According to r²SCAN, orthorhombic Ba4IrO8Ti [Cmmm, #65] has a b-axis electron effective mass of 7.3 m_e and an electron effective mass along [100] of 26 m_e.
According to r2SCAN+rVV10, monoclinic Ba2Bi4CaIn2 [C2/m, #12] (remark: metallic, and in good metals electrons carry most of the heat) has a K/μ of 2.16, a longitudinal sound velocity of 2.62 km/s, a transverse speed of sound of 1.40 km/s, a Debye sound velocity v_D of 1.56 km/s, a Θ_D of 143 K and a theoretical minimum κ_L of 0.28 W/mK.
According to r2SCAN+U, NiPO4 [Pnma] has a stiffness matrix element C44 of 45.4 GPa, a stiffness matrix element C55 of 57.7 GPa and a stiffness matrix element C66 of 62.1 GPa.
At the r2SCAN+U level, tetragonal FeMoO6Sb [P4_2nm, #102] shows a bulk modulus of 203 GPa.
According to r²SCAN, monoclinic BaMo3O10 [P2_1/c, #14] has a stiffness matrix element C44 of 41.8 GPa, a stiffness matrix element C55 of 25.3 GPa, a stiffness matrix element C66 of 31.5 GPa, a stiffness matrix element C15 of -0.8 GPa, a stiffness matrix element C25 of -16.3 GPa and a stiffness matrix element C35 of -18.6 GPa.
At the r²SCAN level, MgAu2In2 [Pmmn] shows a volume of 21.2 Å3/atom.
According to r²SCAN, Cd2Si(P2O7)2 [C2/c] has a 2p orbital population per O atom (occupied states) of 5.1 and an occupied O 2p band center relative to the valence band maximum of -3.05 eV.
At the HSE level, Ca(AsF3)(AsF6)2 [P212121] shows a calculated band gap of 7.20 eV.
At the r²SCAN level, orthorhombic CaGe2Pt5 [Immm, #71] shows a Pt–Ge nearest-neighbor distance of 2.40 Å and a Ca–Ge nearest-neighbor distance of 3.13 Å.
According to r²SCAN, LaPtSn2 [Cmcm] has a formation enthalpy of -0.95 eV/atom.
At the r²SCAN level, hexagonal CaPdZn [P-62m, #189] shows a formation enthalpy of -0.61 eV/atom.
At the r²SCAN level, monoclinic BaCa2F6 [C2/m, #12] shows a 5p orbital population per Ba atom (occupied states) of 5.9, an occupied Ba 5p band center relative to the valence band maximum of -8.14 eV, a 2p orbital population per F atom (occupied states) of 5.8 and an occupied F 2p band center relative to the valence band maximum of -0.95 eV.
According to r²SCAN, Zr12AlSn3 [P4/mmm] has a Fermi-level density of states g(E_F) in the presence of SOC of 0.84 per eV per atom.
At the HSE level, trigonal F6IrNi [P-31c, #163] shows a calculated direct band gap of 2.03 eV.
According to r²SCAN, Cu6Au5In [Cmmm] (remark: metallic, and in good metals electrons carry most of the heat) has a K/μ of 4.66, a longitudinal sound velocity of 3.68 km/s, a transverse speed of sound of 1.50 km/s, a Debye sound velocity v_D of 1.70 km/s, a Θ_D of 206 K and a theoretical minimum κ_L of 0.62 W/mK.
At the r²SCAN level, KNaMoO2F4 [P4/nmm] shows a V_zz at the K nucleus of 0.94 ×10²¹ V/m², a η of the EFG at K of 0.00, an abs(C_Q) for K of 1.37 MHz, a max. NQR freq. (K) of 0.683 MHz, a V_zz at the Na nucleus of -1.07 ×10²¹ V/m² and a η of the EFG at Na of 0.00.